DFT results

crystal; space group; method; result
C20H28CuNa2O26; C2/m, monoclinic; r2SCAN+rVV10 shifted to the HSE06 gap; "direct optical absorption onset E_onset at 1 μm⁻¹ 5.45 eV; calculated absorption onset relative to the band gap 1.87 eV; direct optical absorption onset E_onset at 10 μm⁻¹ 5.53 eV; α_dir(589 nm) 0.00 per μm; photovoltaic efficiency limit of a 0.5 μm film from direct optical transitions 0.0 %"
Fr3Lu(PO4)2; P-3m1; r2SCAN shifted to the HSE06 gap; "refractive index at 589 nm (E ⊥ c) 1.76; real part of the refractive index for E ∥ c at 589 nm 1.73"
BaSrZnGa; F-43m; r2SCAN; "Ba-5d N(EF) per eV per Ba atom 0.72; Sr-4d N(EF) per eV per Sr atom 0.53; Zn-3d N(EF) per eV per Zn atom 0.008; Ga-4s N(EF) per eV per Ga atom 0.034; Ga-4p N(EF) per eV per Ga atom 1.80"
Ag3NbBr2Cl6; C2/m; r2SCAN+SOC; "spin splitting ΔEVB 0.00 meV; valence-band spin-splitting coefficient α 0.00 eV Å; conduction band spin-splitting energy 0.00 meV; SOC-induced spin-splitting parameter α (conduction band) 0.00 eV Å"
La6MgTe8; Fm-3m; r2SCAN+rVV10; "mean Bader atomic volume of magnesium 7.3 Å³; mean Bader atomic volume of lanthanum 24.4 Å³; mean Bader atomic volume of tellurium 46.6 Å³"
PdAsO4; C2/c, monoclinic; r2SCAN; "T_ord (mean field) 25 K; paramagnetic Curie–Weiss temperature 4.4 K; energy width of the spin-wave spectrum 21 meV; highest magnon speed 6.0 km/s; slowest spin-wave velocity vsw 0.57 km/s"
Au3Pd4YO12; Im-3, cubic; r2SCAN; "Y-4d N(EF) per eV per Y atom 0.069; Pd-4d N(EF) per eV per Pd atom 1.03; Au-5d N(EF) per eV per Au atom 0.19; O-2p N(EF) per eV per O atom 0.25"
Al3GaV12; Pmmm, orthorhombic; r2SCAN; "Al 3p electron count per atom (filled states) 2.6; occupied Al 3p band centre relative to EF -2.63 eV"
ThCdNa2S4; P2/m, monoclinic; r2SCAN shifted to the HSE06 gap; "long-wavelength limit of the optical refractive index n∞ 2.30; ε_inf 5.28; index of refraction n for 589 nm light 2.42; long-wavelength refractive-index anisotropy 0.127; Δn(589 nm) 0.156; Abbe no. 14"
ScBa2F8; C2/m, monoclinic; HSE06; size of the largest magnetic moment inside any fluorine atomic sphere 0.48 μ_B
garnet-type In2Ca3Ge3O12; -; r2SCAN shifted to the HSE06 gap; "long-wavelength limit of the optical refractive index n∞ 1.82; ε_inf 3.31; index of refraction n for 589 nm light 1.85; Abbe no. 44; direct optical absorption onset E_onset at 1 μm⁻¹ 4.90 eV; calculated absorption onset relative to the band gap 0.29 eV"
Cs3HF2; P-3m1, trigonal; r2SCAN+rVV10; energy offset between the first and second valence bands 2.63 eV